Simulation summary

With HSE06 on r²SCAN geometries (VASP), we obtain for substitutional Cd on the Al site at the (111) intrinsic stacking fault in AlP [F-43m, no. 216] (in the q = -1 charge state) (remark: not checked against measurements; uncertain by about 0.005 eV from the potential step across the fault) a segregation energy (on the site nearest the fault plane, negative if bound, from the side of the polar fault on which the guest's energy is lower) of 0.003 eV and a segregation energy (on the lowest site near the fault, negative if bound, from the side of the polar fault on which the guest's energy is lower) of -0.021 eV.
With r²SCAN on r²SCAN+rVV10 geometries, we obtain for a surface O atom (bonded to H and Si, and to Al of the adsorbate; donating an H bond to O; 0.1 Å above the adsorbate-free surface's top heavy atom) beside intact adsorbed AlCl3 on α-quartz SiO<sub>2</sub>(0001) with a geminal silanol density of 9.7 nm⁻² (0.70 nm⁻² coverage) a Bader charge of O (ground state) of -1.57 e and a Bader charge of O (with the core hole, counting its charge) of -0.94 e.
Calculations on a N dopant on an O site adjacent to a N dopant on an O site (NO–NO) in bixbyite In<sub>2</sub>O<sub>3</sub> (charge +3, spin 1/2, about C1 symmetry, nucleus: In with 5 O at 2.09 to 2.20 Å and 1 N at 2.45 Å, 2.45 Å from the atom with the most spin) with PBEsol on HSE06 geometries yield a quadrupole coupling eQVzz/h of ¹¹⁵In of 235 MHz and a net spin on the atom (in its Voronoi cell) of 0.029 electrons.
With rev-vdW-DF2, we obtain for one Ag atom replacing one Si atom 4.1 Å under the Si-terminated (10-12) face of NbSi<sub>2</sub> a height of Ag above the clean surface's top atoms of -4.04 Å, a displacement of Ag from the lattice site of 0.11 Å, a distance from Ag to the nearest Si of 2.57 Å, a distance from Ag to the nearest Nb of 2.76 Å, a Bader charge of Ag of -0.54 e and a largest displacement of a host atom of 0.26 Å.